the reaction SiI2OCH(CH3)2* → SiIOCH(CH3)2* + I* on Si/Ti-terminated Ti5Si3(0001) by harmonic transition-state theory on r²SCAN+rVV10//rev-vdW-DF2 (remark: the same calculation in rev-vdW-DF2 missed its lab check on barriers; run without spin, with rev-vdW-DF2's change with spin added; the program warned about an electronic state; the barrier may be far too high, as the path may not begin at the reactant's lowest pose) => base-10 logarithm of the forward reaction rate constant in s⁻¹ at 200 °C 5.7, base-10 logarithm of the forward reaction rate constant in s⁻¹ at 300 °C 6.9, base-10 logarithm of the forward reaction rate constant in s⁻¹ at 400 °C 7.7, common logarithm of the rate constant of the back reaction in s⁻¹ per site, at 300 °C and unit coverages -5.4
reaction MoOCl<sub>3</sub>* + B* → MoOCl<sub>2</sub>* + BCl* on Mo(110) precovered with 23.2 B per nm², cell cross-section 1.12 nm^2 by harmonic transition-state theory on optB88-vdW//rev-vdW-DF2 (remark: the same calculation in rev-vdW-DF2 missed its lab check on clean surfaces' barriers; may be too fast, as any rise to the separated fragments isn't counted) => 200 °C forward rate constant per site at unit coverages, log10(k/s⁻¹) 5.0, 300 °C forward rate constant per site at unit coverages, log10(k/s⁻¹) 6.4, 400 °C forward rate constant per site at unit coverages, log10(k/s⁻¹) 7.5
reaction SiH* → H* + Si* on Si-terminated Mo3Si(110) precovered with 5.9 O per nm², cell cross-section 1.35 nm^2 by harmonic transition-state theory on rev-vdW-DF2 (remark: this method missed its lab check on clean surfaces' barriers; the layer rearranges into a higher form than its reference, and a lower one may exist) => base-10 logarithm of the forward reaction rate constant in s⁻¹ at 200 °C 8.2, base-10 logarithm of the forward reaction rate constant in s⁻¹ at 300 °C 9.0, base-10 logarithm of the forward reaction rate constant in s⁻¹ at 400 °C 9.6, common logarithm of the rate constant of the back reaction in s⁻¹ per site, at 300 °C and unit coverages 9.7
Hf(NH)Cl<sub>2</sub>* dissociation to HfNCl<sub>2</sub>* + H* on the HfN(100) surface exposing both Hf and N by harmonic transition-state theory on r²SCAN+rVV10//rev-vdW-DF2 (remark: the same calculation in rev-vdW-DF2 missed its lab check on barriers; the barrier may be too low, as DFT didn't follow the whole path) => base-10 logarithm of the forward reaction rate constant in s⁻¹ at 200 °C 3.0, base-10 logarithm of the forward reaction rate constant in s⁻¹ at 300 °C 4.7, base-10 logarithm of the forward reaction rate constant in s⁻¹ at 400 °C 5.9, common logarithm of the rate constant of the back reaction in s⁻¹ per site, at 300 °C and unit coverages 3.5
reaction TiCp2* → Ti(Cp)* + (Cp)* on Si/Ti-terminated C54-TiSi2(131) (axes a < b < c) by harmonic transition-state theory on optB88-vdW//rev-vdW-DF2 (remark: the same calculation in rev-vdW-DF2 missed its lab check on barriers; an adsorbate's ring lies on the surface, and has nearly left its metal) => base-10 logarithm of the forward reaction rate constant in s⁻¹ at 200 °C 5.3, base-10 logarithm of the forward reaction rate constant in s⁻¹ at 300 °C 6.6, base-10 logarithm of the forward reaction rate constant in s⁻¹ at 400 °C 7.5
CH<sub>2</sub>N(ads) → CH<sub>2</sub>(ads) + N(ads) on NiSi(010) (Ni/Si termination, b < a < c) by harmonic transition-state theory on RPBE//rev-vdW-DF2 => base-10 logarithm of the forward reaction rate constant in s⁻¹ at 200 °C 0.1, base-10 logarithm of the forward reaction rate constant in s⁻¹ at 300 °C 2.5, base-10 logarithm of the forward reaction rate constant in s⁻¹ at 400 °C 4.2, common logarithm of the rate constant of the back reaction in s⁻¹ per site, at 300 °C and unit coverages -5.6
the reaction SiH3CH3* → SiH2CH3* + H* on Si-terminated NbSi2(10-12) precovered with 7.8 CH3 per nm², 1.53 nm² cell by harmonic transition-state theory on optB88-vdW//rev-vdW-DF2 (remark: the same calculation in rev-vdW-DF2 missed its lab check on clean surfaces' barriers; the surface itself rearranges; the barrier may be far too high, as the path may not begin at the reactant's lowest pose; the layer rearranges into a higher form than its reference, and a lower one may exist; may include a further rebuilding of the surface) => base-10 logarithm of the forward reaction rate constant in s⁻¹ at 200 °C 4.2, base-10 logarithm of the forward reaction rate constant in s⁻¹ at 300 °C 5.2, base-10 logarithm of the forward reaction rate constant in s⁻¹ at 400 °C 5.9
surface reaction CH<sub>3</sub>CH(CH<sub>3</sub>)OH* → CH<sub>3</sub>CH(CH<sub>2</sub>)OH* + H* on the (111) face of iridium at an initial methylcyclopentadienyl (MeCp) coverage of 1.9 nm⁻², cell cross-section 1.61 nm^2 by harmonic transition-state theory on RPBE//rev-vdW-DF2 (remark: may be too fast, as any rise to the separated fragments isn't counted; the reactant is unbound in this method, so this means little) => base-10 logarithm of the forward reaction rate constant in s⁻¹ at 200 °C -2.0, base-10 logarithm of the forward reaction rate constant in s⁻¹ at 300 °C 0.4, base-10 logarithm of the forward reaction rate constant in s⁻¹ at 400 °C 2.0
the reaction PtCl2(CO)2* → PtCl2(CO)* + CO* on Si-terminated PtSi(011) (axes b < a < c) precovered with 2.5 H per nm², 1.58 nm² cell by harmonic transition-state theory on optB88-vdW//rev-vdW-DF2 (remark: the same calculation in rev-vdW-DF2 missed its lab check on clean surfaces' barriers; a pose with a barely broken bond is lower; an adsorbed state may be short-lived; it may split as it lands; a lower path, on which other bonds change too, may exist; may be too fast, as any rise to the separated fragments isn't counted) => base-10 logarithm of the forward reaction rate constant in s⁻¹ at 200 °C 9.8, base-10 logarithm of the forward reaction rate constant in s⁻¹ at 300 °C 10.4, base-10 logarithm of the forward reaction rate constant in s⁻¹ at 400 °C 10.9
reaction N<sub>2</sub>O* → N<sub>2</sub>* + O* on Ru(0001) precovered with 1.3 DMPD per nm², 1.59 nm² cell, dmpd: 2,4-dimethylpentadienyl by harmonic transition-state theory on RPBE//rev-vdW-DF2 => base-10 logarithm of the forward reaction rate constant in s⁻¹ at 200 °C 12.0, base-10 logarithm of the forward reaction rate constant in s⁻¹ at 300 °C 12.2, base-10 logarithm of the forward reaction rate constant in s⁻¹ at 400 °C 12.4, common logarithm of the rate constant of the back reaction in s⁻¹ per site, at 300 °C and unit coverages -12.9, log10 of the reactive uptake coefficient at 300 °C, excluding site blocking by the layer -0.9
the reaction SiH3CH3* → SiH2CH3* + H* on Si-terminated NiSi2(111) precovered with 1.7 PF3 per nm², 1.15 nm² cell by harmonic transition-state theory on r²SCAN+rVV10//rev-vdW-DF2 (remark: the same calculation in rev-vdW-DF2 missed its lab check on clean surfaces' barriers) => base-10 logarithm of the forward reaction rate constant in s⁻¹ at 200 °C 4.0, base-10 logarithm of the forward reaction rate constant in s⁻¹ at 300 °C 5.3, base-10 logarithm of the forward reaction rate constant in s⁻¹ at 400 °C 6.2, log10 of the reactive uptake coefficient at 300 °C, excluding site blocking by the layer -6.8
reaction Al(N(CH3)2)3* → Al(N(CH3)2)2* + N(CH3)2* on Al/Sc-terminated Al3Sc(111) precovered with 15.3 Al per nm², cell cross-section 2.03 nm^2 by harmonic transition-state theory on rev-vdW-DF2 (remark: this method missed its lab check on clean surfaces' barriers; the surface itself rearranges; the layer rearranges into a higher form than its reference, and a lower one may exist; may be too fast, as any rise to the separated fragments isn't counted) => base-10 logarithm of the forward reaction rate constant in s⁻¹ at 200 °C 4.7, base-10 logarithm of the forward reaction rate constant in s⁻¹ at 300 °C 6.3, base-10 logarithm of the forward reaction rate constant in s⁻¹ at 400 °C 7.3, log10 of the reactive sticking coefficient at 300 °C 0.0
reaction AlH(CH3)2* → AlH(CH3)* + CH3* on Al-terminated RuAl(100) precovered with 2.5 Me-amd per nm², 1.61 nm² cell, Me-amd: N,N'-dimethylacetamidinate by harmonic transition-state theory on r²SCAN+rVV10//rev-vdW-DF2 (remark: the same calculation in rev-vdW-DF2 missed its lab check on clean surfaces' barriers) => base-10 logarithm of the forward reaction rate constant in s⁻¹ at 200 °C 1.1, base-10 logarithm of the forward reaction rate constant in s⁻¹ at 300 °C 3.3, base-10 logarithm of the forward reaction rate constant in s⁻¹ at 400 °C 4.8, common logarithm of the rate constant of the back reaction in s⁻¹ per site, at 300 °C and unit coverages 5.1, log10 of the reactive uptake coefficient at 300 °C, excluding site blocking by the layer 0.0
the reaction Ta(CH3O)2(NH2)* → Ta(CH3OH)(CH3O)(NH)* on N-terminated ε-TaN(10-11) by harmonic transition-state theory on r²SCAN+rVV10//rev-vdW-DF2 (remark: the same calculation in rev-vdW-DF2 missed its lab check on barriers) => base-10 logarithm of the forward reaction rate constant in s⁻¹ at 200 °C -2.0, base-10 logarithm of the forward reaction rate constant in s⁻¹ at 300 °C 0.5, base-10 logarithm of the forward reaction rate constant in s⁻¹ at 400 °C 2.3, log10 k<sub>b</sub>(300 °C) in s⁻¹, backward reaction 7.7
reaction hfac* → CF2C(O)CHC(CF3)O* + F* on Al/Cu-terminated η2-CuAl(001) (axes b < c < a), hfac: hexafluoroacetylacetonate by harmonic transition-state theory on rev-vdW-DF2 (remark: this method missed its lab check on barriers) => base-10 logarithm of the forward reaction rate constant in s⁻¹ at 200 °C 12.6, base-10 logarithm of the forward reaction rate constant in s⁻¹ at 300 °C 12.6, base-10 logarithm of the forward reaction rate constant in s⁻¹ at 400 °C 12.6, common logarithm of the rate constant of the back reaction in s⁻¹ per site, at 300 °C and unit coverages -4.8
formation of AlCl* and Cl* from AlCl<sub>2</sub>* on the Al/Co-terminated CoAl(110) slab with P preadsorbed at an areal density of 5.5 nm⁻², cell cross-section 0.91 nm^2 by harmonic transition-state theory on rev-vdW-DF2 (remark: this method missed its lab check on clean surfaces' barriers; the program warned about an electronic state; the saddle has no imaginary mode on a rigid slab; the surface itself rearranges) => base-10 logarithm of the forward reaction rate constant in s⁻¹ at 200 °C 1.7, base-10 logarithm of the forward reaction rate constant in s⁻¹ at 300 °C 3.5, base-10 logarithm of the forward reaction rate constant in s⁻¹ at 400 °C 4.8